Computed values

1. Tl3Se2S (No. 71): r²SCAN+rVV10 wavelength (dip in reflectance) 740 nm, reflectance (dip in reflectance) 26 %
2. Na2CuFeO4 (P2/m): r²SCAN+U shifted to the HSE06 gap refractive index at long wavelengths 2.25, electronic permittivity 5.05, refractive index at 589 nm 2.54, birefringence at long wavelengths 0.340, birefringence at 589 nm 0.557, onset of direct absorption at 1 per μm 2.55 eV
3. Y2RuZnC (No. 123): r²SCAN calculated band gap 0.00 eV
4. La2SbAs (No. 166): r²SCAN+rVV10 (remark: metallic, and in good metals electrons carry most of the heat) bulk over shear modulus 1.67, longitudinal sound speed 4.32 km/s, transverse sound speed 2.49 km/s, mean sound speed 2.76 km/s, Debye temperature 259 K, minimum lattice thermal conductivity 0.51 W/(m K)
5. InIrO4 (No. 109): r²SCAN formation energy -1.18 eV per atom
6. Rb4ZnSi2O7 (P-1): r²SCAN+SOC valence spin splitting 0.00 meV, valence spin splitting coefficient α 0.00 eV Å, conduction spin splitting 0.00 meV, conduction spin splitting coefficient α 0.00 eV Å
7. Pd8SnAs2 (No. 12): r²SCAN permittivity at 633 nm (ε1) -3.4, permittivity at 633 nm (ε2) 17
8. Y4CBi2 (No. 139): r²SCAN+rVV10 electrons per atom (filled shells, Y 4d) 2.0, electrons per atom (filled shells, C 2p) 3.3, band centre from the Fermi level (filled shells, C 2p) -2.79 eV, electrons per atom (filled shells, Bi 6s) 1.6, band centre from the Fermi level (filled shells, Bi 6s) -11.65 eV, electrons per atom (filled shells, Bi 6p) 3.8
9. CaZr2Ir3 (No. 123): r²SCAN resistivity times mean free path along worst axis 20.3 ×10⁻¹⁶ Ω m²
10. Sc4Rh3Pd (No. 123): r²SCAN mean Bader basin volume (Sc) 10.3 Å³, mean Bader basin volume (Rh) 23.4 Å³, mean Bader basin volume (Pd) 23.7 Å³
11. Ca2Pt2In3Ge (No. 8): r²SCAN states at Fermi level with spin-orbit coupling 0.34 per eV per atom
12. Mg2IrP (No. 38): r²SCAN reflectance (450 nm) 50 %, reflectance (550 nm) 48 %, reflectance (633 nm) 54 %, reflectance (650 nm) 56 %
13. C17H10F5FeNO (No. 4): r²SCAN+rVV10 electrons per atom (filled shells, N 2p) 3.4, band centre from the valence band top (filled shells, N 2p) -4.68 eV, electrons per atom (filled shells, H 1s) 0.6, band centre from the valence band top (filled shells, H 1s) -7.21 eV, electrons per atom (filled shells, Fe 3d) 6.7, band centre from the valence band top (filled shells, Fe 3d) -0.67 eV
14. Ba3Zn2Ge4 (No. 12): r²SCAN reflectance (450 nm) 41 %, reflectance (550 nm) 44 %, reflectance (633 nm) 43 %, reflectance (650 nm) 43 %
15. CaCoNiAs2 (I-4m2): r²SCAN reflectance (450 nm) 43 %, reflectance (550 nm) 48 %, reflectance (633 nm) 54 %, reflectance (650 nm) 54 %
16. BaNb3S6 (P63/mcm): r²SCAN interband ε2 (0.5 eV) 0.27, interband ε2 (0.75 eV) 0.00, interband ε2 (1 eV) 0.00, interband ε2 (1.25 eV) 0.00, interband ε2 (1.5 eV) 0.00, interband ε2 (2 eV) 3.3
17. NbAsO4 (No. 33): r²SCAN electron density of states mass 9.0 m_e, effective density of conduction states at 300 K 6.7e+20 per cm³, distance to the next conduction band 0.00 eV, hole mass 4.3 m_e, hole density of states mass 8.6 m_e, effective density of valence states at 300 K 6.4e+20 per cm³
18. Na2SrCeF8 (No. 119): r²SCAN nearest neighbours (Ce–F) 2.28 Å, nearest neighbours (Na–F) 2.44 Å, nearest neighbours (Sr–F) 2.46 Å
19. Ti5Zn2In (No. 139): r²SCAN (remark: metallic, and in good metals electrons carry most of the heat) bulk over shear modulus 1.88, longitudinal sound speed 5.62 km/s, transverse sound speed 3.13 km/s, mean sound speed 3.49 km/s, Debye temperature 405 K, minimum lattice thermal conductivity 1.0 W/(m K)
20. Mn2Co2NiIrGa2 (P-4m2): r²SCAN nearest neighbours (Co–Ga) 2.49 Å, nearest neighbours (Ni–Ga) 2.49 Å, nearest neighbours (Mn–Co) 2.50 Å, nearest neighbours (Mn–Ir) 2.55 Å
21. CrMn3Co4 (No. 139): r²SCAN unscreened plasma energy of free electrons 2.95 eV, least unscreened plasma energy over polarisations 2.34 eV, lowest plasmon 15.25 eV, plasmonic quality −ε1/ε2 at 633 nm 0.29, sunlight absorbed by an opaque piece 38 %, daylight through a 10 nm film 22 %
22. ZnScInTe3 (No. 62): r²SCAN+rVV10 shifted to the HSE06 gap calculated onset above band gap 0.44 eV, onset of direct absorption at 10 per μm 2.11 eV, direct absorption at 589 nm 9.7 per μm, efficiency of an ideal solar cell 0.5 μm thick by direct absorption 21.6 %
23. CsYIn2Cl6 (No. 146): r²SCAN+rVV10 hole mass (in the ab plane) 3.9 m_e, hole mass (along c) 9.1 m_e
24. Ni10Ga6B (No. 162): r²SCAN unscreened plasma energy of free electrons 3.95 eV, least unscreened plasma energy over polarisations 3.75 eV, lowest plasmon 17.08 eV, plasmonic quality −ε1/ε2 at 633 nm 0.09, sunlight absorbed by an opaque piece 45 %, daylight through a 10 nm film 32 %
25. BaPt3P3 (No. 223): r²SCAN plasma frequency 4.51 eV, rms Fermi velocity 5.10 ×10⁵ m/s, resistivity times mean free path 13.4 ×10⁻¹⁶ Ω m²
26. Ti3VC3 (No. 63): r²SCAN shear modulus 145 GPa, Young's modulus 354 GPa, Poisson ratio 0.22, density 4.90 g/cm³, hydrostatic bulk modulus 214 GPa, universal anisotropy index 0.17
27. FeAs4 (No. 20): r²SCAN shear modulus 86.9 GPa, Young's modulus 207 GPa, Poisson ratio 0.19, density 6.73 g/cm³, hydrostatic bulk modulus 110 GPa, universal anisotropy index 0.38
28. LiZr5P6 (No. 12): r²SCAN resistivity times mean free path along worst axis 19.7 ×10⁻¹⁶ Ω m²
29. La3Al2RhO9 (No. 164): r²SCAN electrons per atom (filled shells, La 5d) 1.1, band centre from the valence band top (filled shells, La 5d) -4.07 eV, electrons per atom (filled shells, La 4f) 0.2, band centre from the valence band top (filled shells, La 4f) -2.92 eV, electrons per atom (filled shells, Al 3p) 0.6, band centre from the valence band top (filled shells, Al 3p) -5.52 eV
30. Ca3Au2Sn4 (No. 12): r²SCAN unscreened plasma energy of free electrons 3.66 eV, least unscreened plasma energy over polarisations 2.93 eV, lowest plasmon 12.45 eV, plasmonic quality −ε1/ε2 at 633 nm 0.04, sunlight absorbed by an opaque piece 41 %, daylight through a 10 nm film 19 %
31. Mn2As2O7 (C2/m): r²SCAN+U electrons per atom (filled shells, Mn 3d) 5.1, band centre from the valence band top (filled shells, Mn 3d) -2.02 eV, electrons per atom (filled shells, As 4s) 0.5, band centre from the valence band top (filled shells, As 4s) -9.93 eV, electrons per atom (filled shells, As 4p) 1.2, band centre from the valence band top (filled shells, As 4p) -6.16 eV
32. Al3CrO6 (No. 146): HSE06 sizes of the largest moments within atomic spheres (Cr) 2.44 μB